DFT results

## CaSn3I8 in R-3m
r²SCAN+rVV10 results
average Bader volume per Ca atom: 14.5 Å³
average Bader volume per Sn atom: 25.1 Å³
average Bader volume per I atom: 49.3 Å³

## C2H18CoN2O12S2 in P-1
r²SCAN+U+rVV10 results
average Bader volume per N atom: 12.6 Å³
average Bader volume per H atom: 2.8 Å³
average Bader volume per Co atom: 9.3 Å³
average Bader volume per C atom: 7.8 Å³
average Bader volume per S atom: 3.5 Å³
average Bader volume per O atom: 16.2 Å³

## cesium praseodymium terbium sulfide Cs3PrTb2S6 in C2/m
r²SCAN+rVV10 results
average Bader volume per Cs atom: 35.7 Å³
average Bader volume per Pr atom: 20.0 Å³
average Bader volume per Tb atom: 16.5 Å³
average Bader volume per S atom: 32.7 Å³

## intermetallic Sc3HfFe8 in R3m
r2SCAN results
average Bader volume per Sc atom: 11.0 Å³
average Bader volume per Hf atom: 15.2 Å³
average Bader volume per Fe atom: 15.7 Å³

## Ac3CuMn2O9 in P-3m1
r²SCAN+U results
average Bader volume per Cu atom: 8.2 Å³
average Bader volume per Mn atom: 6.7 Å³
average Bader volume per Ac atom: 19.7 Å³
average Bader volume per O atom: 11.4 Å³

## intermetallic Nb4MnRu3 in P4/mmm
r2SCAN results
average Bader volume per Nb atom: 13.5 Å³
average Bader volume per Mn atom: 13.9 Å³
average Bader volume per Ru atom: 18.4 Å³

## Sr2Pt2Zn in C2/c
r2SCAN results
average Bader volume per Sr atom: 19.4 Å³
average Bader volume per Pt atom: 29.5 Å³
average Bader volume per Zn atom: 19.9 Å³

## intermetallic Ba2MgGa in Cmcm
r2SCAN results
average Bader volume per Ba atom: 33.7 Å³
average Bader volume per Mg atom: 22.7 Å³
average Bader volume per Ga atom: 50.6 Å³

## intermetallic RhPt in I41/amd
r2SCAN results
average Bader volume per Rh atom: 13.5 Å³
average Bader volume per Pt atom: 15.5 Å³

## Y8AsTe4S3 in R-3m
r²SCAN+rVV10 results
average Bader volume per Y atom: 16.3 Å³
average Bader volume per As atom: 32.7 Å³
average Bader volume per Te atom: 39.2 Å³
average Bader volume per S atom: 28.1 Å³

## potassium yttrium gold telluride KY2AuTe4 in Cmcm
r²SCAN+rVV10 results
average Bader volume per K atom: 20.9 Å³
average Bader volume per Y atom: 16.6 Å³
average Bader volume per Au atom: 26.3 Å³
average Bader volume per Te atom: 43.0 Å³

## zinc cobalt fluoride ZnCo2F6 in P-31m
r²SCAN+U results
average Bader volume per Zn atom: 8.8 Å³
average Bader volume per Co atom: 9.1 Å³
average Bader volume per F atom: 12.6 Å³